Calculated properties

Formula	Space group	Functional	Remark	Fermi-surface average of vF [10⁵ m/s]
Ge3C	R3m, #160	PBE	doubtful	4.476
L12 TaCo3	Pm-3m, #221	PBEsol	-	2.639
L12 HfAl3	Pm-3m	r2SCAN	doubtful	8.011
LiAlPI	R3m, #160	PBE	-	2.382